DFT results

r2SCAN gives Hf2Pt3Au in P4mm a plasma energy of 4.71 eV, a root-mean-square Fermi velocity of 7.47 ×10⁵ m/s, a ρλ of 17.1 ×10⁻¹⁶ Ω m², a minimum plasma frequency of 4.01 eV, a maximum plasma frequency of 5.03 eV and a figure of merit ρλ along the optimal transport axis of 14.7 ×10⁻¹⁶ Ω m². r2SCAN+rVV10 predicts that La4AuAsSe2 in P2/m, No. 10 has an unscreened Drude ħω_p of 2.17 eV, a lowest of the three principal unscreened plasma energies of 1.79 eV, a lowest plasmon frequency of 11.52 eV, a solar absorptance of an opaque sample of 60 %, a daylight transmittance of a 10 nm film of 66 % and a width of the photon-energy range with hyperbolic dispersion of 0.00 eV. HSE06 gives MnF5 in Pbcm, No. 57 a highest Mn on-site moment magnitude within atom-centered spheres of 1.81 μB. r2SCAN predicts that Na4Tb3ScS8 in R-3m, No. 166 has an ab-plane effective electron mass of 0.65 m0 and an electron effective mass along [001] of 1.2 m0. r2SCAN+rVV10 shifted to the HSE06 gap predicts that Na8Sb2Po in Immm has a computed offset of the absorption onset above the band gap of 0.27 eV, a direct absorption onset at α = 10 μm⁻¹ of 2.28 eV, a direct-transition absorption coefficient α(589 nm) of 7.4 per μm and an ideal PCE at 0.5 μm absorber thickness (direct transitions only) of 21.0 %. r2SCAN+rVV10 gives Na3MnNp2Te6 in C2/m, No. 12 an average Bader volume of Na of 10.1 Å^3, an average Bader volume of Mn of 14.7 Å^3, an average Bader volume of Np of 23.0 Å^3 and an average Bader volume of Te of 46.3 Å^3. r2SCAN predicts that CaNbGe3 in P63/mmc has a V_zz(Ca) of 0.48 ×10²¹ V/m², an EFG asymmetry parameter η at the Ca site of 0.00, an absolute value of the nuclear quadrupole coupling constant of calcium of 0.475 MHz, a highest NQR transition frequency for Ca of 0.102 MHz, a V_zz(Nb) of -7.37 ×10²¹ V/m² and an EFG asymmetry parameter η at the Nb site of 0.00. r2SCAN predicts that MnFeCo2 in P4/mmm has an imaginary part of the dielectric constant due to interband transitions at 0.5 eV of 40, an imaginary part of the dielectric constant due to interband transitions at 0.75 eV of 34, an imaginary part of the dielectric constant due to interband transitions at 1 eV of 22, an imaginary part of the dielectric constant due to interband transitions at 1.25 eV of 21, an imaginary part of the dielectric constant due to interband transitions at 1.5 eV of 24 and an imaginary part of the dielectric constant due to interband transitions at 2 eV of 24.